| Crystal | Case | Method | Remark | E<sub>seg</sub> at the most stable site vs. the same site type in bulk CoSi<sub>2</sub> (negative if bound) [eV] |
|---|---|---|---|---|
| interstitial C at the Σ3 (112)[1-10] symmetric tilt grain boundary in fluorite CoSi2 | solute coverage 0.96 atoms/nm² | PBEsol | not checked against measurements | -1.08 |